crystal & case & functional & initial length of the F–Al bond to the surface [Å] & Bader partial charge on the recoil fluorine atom before it is kicked [e] & average Bader charge on the bonded Al neighbours prior to recoil [e] \\
\hline
(111) surface of aluminum, initially bare, with 4.8 fluorine atoms added per square nanometer & recoil ejection of F from the surface, outermost F atom with 1 F-Al bond to the surface, recoil along the outward surface normal, 0.83 nm² cell, 0 K & r2SCAN & 1.63 & -0.84 & 2.51 \\